Calculated properties

Formula	Space group	System	Method	Remark	Result
(1 1 0) tetragonal MgScNi surface	P4/mmm	6.7 Å film	HSEsol	-	D(E) averaged from about 0.2 eV below to about 0.2 eV above E_F 0.500 states/eV per atom
(0 1 0) monoclinic Mn₂Ag₂AlS₆ surface	C2/m	5.1 Å film	r²SCAN	-	D(E) averaged from about 0.2 eV below to about 0.2 eV above E_F 0.236 states/eV per atom; spin polarization near E_F 99.93 %; maximum atom-resolved spin moment 3.469 Bohr magnetons
(1 0 1) tetragonal Lu₂BiO₂ surface	I4/mmm	3.6 Å film	r²SCAN	-	D(E) averaged from about 0.2 eV below to about 0.2 eV above E_F 0.319 states/eV per atom
(101̄1) rhombohedral V₃Ru₂Ga₂ surface	R3̄m	7.2 Å film	r²SCAN	-	D(E) averaged from about 0.2 eV below to about 0.2 eV above E_F 0.751 states/eV per atom
Ca2Ir2Ni	Immm	-	LDA	-	D(E) averaged from about 0.2 eV below to about 0.2 eV above E_F 0.565 states/eV per atom; G_H 49.37 GPa; Young's modulus (Voigt–Reuss–Hill average) 130.4 GPa; ν_VRH 0.320; polycrystalline longitudinal elastic wave velocity v_l 4.473 km/s; transverse sound velocity v_t of the polycrystalline aggregate 2.300 km/s
L21 TmPd₂Sn	-	-	PBEsol+SOC	-	D(E) averaged from about 0.2 eV below to about 0.2 eV above E_F 2.484 states/eV per atom; maximum atom-resolved spin moment 1.271 Bohr magnetons; maximum on-site orbital magnetic moment (absolute value) 2.469 Bohr magnetons
RhAl2	P-62m	-	optB88-vdW	-	D(E) averaged from about 0.2 eV below to about 0.2 eV above E_F 0.277 states/eV per atom
orthorhombic ZrRuAl	Cmcm	-	PBEsol	-	D(E) averaged from about 0.2 eV below to about 0.2 eV above E_F 0.569 states/eV per atom; G_H 70.56 GPa; Young's modulus (Voigt–Reuss–Hill average) 185.4 GPa; ν_VRH 0.314; polycrystalline longitudinal elastic wave velocity v_l 6.001 km/s; transverse sound velocity v_t of the polycrystalline aggregate 3.127 km/s
(1 0 0) tetragonal LaFeGe₃ surface	I4mm	4.3 Å film	PBEsol	-	D(E) averaged from about 0.2 eV below to about 0.2 eV above E_F 0.785 states/eV per atom; spin polarization near E_F -51.46 %; maximum atom-resolved spin moment 2.129 Bohr magnetons
trigonal Ta₂N	P3̄1m	-	r²SCAN+SOC	-	D(E) averaged from about 0.2 eV below to about 0.2 eV above E_F 0.319 states/eV per atom
(112̄0) hexagonal SrAl₂ surface	P6/mmm	11.6 Å film	LDA	-	D(E) averaged from about 0.2 eV below to about 0.2 eV above E_F 0.816 states/eV per atom
Mn2AuN	R-3m	-	LDA	-	D(E) averaged from about 0.2 eV below to about 0.2 eV above E_F 0.548 states/eV per atom; Fermi-surface average of v_F 2.860 10⁵ m/s; spin polarization near E_F -50.55 %; maximum atom-resolved spin moment 2.137 Bohr magnetons
monoclinic MnTiVS₄	Cm	-	HSE06	-	D(E) averaged from about 0.2 eV below to about 0.2 eV above E_F 0.116 states/eV per atom; spin polarization near E_F 28.93 %; maximum atom-resolved spin moment 1.998 Bohr magnetons
monoclinic FePt₃Ga	C2/c	-	r²SCAN+rVV10	-	D(E) averaged from about 0.2 eV below to about 0.2 eV above E_F 0.407 states/eV per atom; spin polarization near E_F -24.18 %; maximum atom-resolved spin moment 3.396 Bohr magnetons
(1 0 0) tetragonal TaRuCu₂ surface	I4/mmm	9.1 Å film	N12	-	D(E) averaged from about 0.2 eV below to about 0.2 eV above E_F 0.588 states/eV per atom
(1 0 0) orthorhombic Hf₇Zr₃ surface	Immm	9.6 Å film	PBEsol	-	D(E) averaged from about 0.2 eV below to about 0.2 eV above E_F 1.196 states/eV per atom
VPtGa	I4mm	-	LDA	-	D(E) averaged from about 0.2 eV below to about 0.2 eV above E_F 0.844 states/eV per atom; Fermi-surface average of v_F 2.316 10⁵ m/s
monoclinic ScPdIn₂	C2/m	-	PBEsol	doubtful: it relaxed to a cell whose proportions differ from the given one's by over 8%	D(E) averaged from about 0.2 eV below to about 0.2 eV above E_F 0.617 states/eV per atom
Hf2NbVN4	Cm	(010) surface, 4.7 Å film	rMS-RPBEl	-	D(E) averaged from about 0.2 eV below to about 0.2 eV above E_F 0.490 states/eV per atom
trigonal Fe₅Si	P3̄m1	-	WC	-	D(E) averaged from about 0.2 eV below to about 0.2 eV above E_F 0.730 states/eV per atom; spin polarization near E_F -19.86 %; maximum atom-resolved spin moment 2.345 Bohr magnetons
(1 0 1) tetragonal Rh₂PdZn₃ surface	P4/mmm	11.3 Å film	HSE06	-	D(E) averaged from about 0.2 eV below to about 0.2 eV above E_F 0.283 states/eV per atom
(112̄0) rhombohedral K₄PdAs₂ surface	R3̄m	8.3 Å film	PBEsol	-	D(E) averaged from about 0.2 eV below to about 0.2 eV above E_F 0.823 states/eV per atom
(1 1 0) tetragonal Ta₅Mo surface	P4/mmm	9.2 Å film	HSE06	-	D(E) averaged from about 0.2 eV below to about 0.2 eV above E_F 0.830 states/eV per atom
NbPdSi	Pnma	(110) surface, 9.7 Å film	optB88-vdW	-	D(E) averaged from about 0.2 eV below to about 0.2 eV above E_F 0.663 states/eV per atom
(1 1 0) monoclinic Y₃Zn₂Si₄ surface	C2/m	11.3 Å film	r²SCAN	-	D(E) averaged from about 0.2 eV below to about 0.2 eV above E_F 0.394 states/eV per atom
tetragonal Sc₂FePt	P4/mmm	-	mBEEF	-	D(E) averaged from about 0.2 eV below to about 0.2 eV above E_F 0.223 states/eV per atom
PtPdTe3Se	P3m1	sheet, 2 layers	LDA	-	D(E) averaged from about 0.2 eV below to about 0.2 eV above E_F 0.468 states/eV per atom
CaPdPtGe2	I-4m2	(100) surface, 8.6 Å film	r²SCAN	-	D(E) averaged from about 0.2 eV below to about 0.2 eV above E_F 0.485 states/eV per atom
orthorhombic Y₂AgSe	Cmcm	-	HISS	-	D(E) averaged from about 0.2 eV below to about 0.2 eV above E_F 0.427 states/eV per atom
WP2	C2/m	-	SCAN+rVV10	-	D(E) averaged from about 0.2 eV below to about 0.2 eV above E_F 0.258 states/eV per atom
(1 1 0) tetragonal TaPt surface	P4/mmm	13.8 Å film	HSE06	-	D(E) averaged from about 0.2 eV below to about 0.2 eV above E_F 0.578 states/eV per atom
monoclinic Ta₃WSe₈	Cm	2D sheet, 1 layer	r²SCAN+D3(BJ)	-	D(E) averaged from about 0.2 eV below to about 0.2 eV above E_F 0.436 states/eV per atom